First-principles data

r²SCAN+rVV10 run on monoclinic Al₂Cu₂STe₃(11-1) slab (C2, #5), outermost layer Cu, subsurface Te, from the bulk band edges finished: electron affinity = 3.83 eV
HSE06 hybrid DFT run on monoclinic CsS₂Sb(110) slab (P2₁/c, #14), outermost layer Cs, subsurface S, from the bulk band edges finished: electron affinity = 2.05 eV
r²SCAN+rVV10 run on K6Na3AlSb4 (P63/mmc), (10-10) surface, ending in 2 Sb over 2 K, from the bulk band edges finished: electron affinity = 2.63 eV
HSE06 hybrid DFT run on VOF3 (P21/c), (001) surface, ending in F over O, from the bulk band edges finished: electron affinity = 5.82 eV